DFT results

Task: estimate the r²SCAN+rVV10 result for GeICl in Pnma, orthorhombic.
Answer: calculated E_gap 2.75 eV

Task: estimate the r2SCAN result for LaCo2SiB in I4mm.
Answer: ΔHf -0.49 eV atom⁻¹

Task: estimate the r2SCAN result for PbHgO3 in R-3c, rhombohedral.
Answer: density 10.75 g cm⁻³, signed distance to the hull of all other phases (positive above) 33 meV/atom, cohesive energy 3.07 eV atom⁻¹ and N(EF) 0.05 per eV per atom

Q: What does r2SCAN give for Cs3Ga8Sn in I-4m2, tetragonal?
A: The net magnetic moment μ is 0.00 Bohr magnetons per atom.